At the r2SCAN level, a regular As-As bond near the Al₂O₃/As-terminated GaAs(001) interface (1.0 Å inside the GaAs from interface 1, where its top As-terminated (001) surface meets Al₂O₃) (remark: one site in one model; one charge is only metastable; the same calculation in HSE06 missed its lab check) shows a (0/-1) charge transition level above the VBM of GaAs of 1.21 eV.
At the HISS level, an As vacancy near the interface of HfO2 on Ga-terminated GaAs(001) (1.8 Å into the GaAs from interface 1, the upper cation-terminated (001) face of GaAs against HfO2, at a site bonded to 4 Ga) (remark: one site in one model; the defect moves or rebonds away from this site; not converged with the cell's size; the same calculation in HSE06 missed its lab check) shows a (-1/-3) charge transition level above the VBM of GaAs of 1.21 eV.